First-principles data

We ran PBEsol on Mg3Rh2Ni (Cmmm, #65) and found that its density of states within about 0.2 eV of the Fermi energy is 0.483 states/eV per atom, its Hill-averaged shear modulus G_H is 60.13 GPa, its polycrystalline Young's modulus (Hill) is 154.1 GPa, its Drude ħω_p (rms average over x, y and z) is 5.518 eV, its product of resistivity and electron mean free path, averaged over directions is 10.31 10⁻¹⁶ Ω m² and its isotropic Poisson ratio (VRH) is 0.281.

We ran vdW-DF3-opt2 on InGa2Al3As6 (P3m1, #156) and found that its formation energy from the elements is -0.36 eV per atom.

When ZrTi2Te6 (P-31m, #162) is calculated with HSE06+D3(BJ) (remark: without LO-TO splitting), the highest-frequency Γ mode without LO–TO splitting is 289 cm-1.

When Ti2TaGe2Si4 (C222) is calculated with HSE06, the density of states within about 0.2 eV of the Fermi energy is 0.234 states/eV per atom.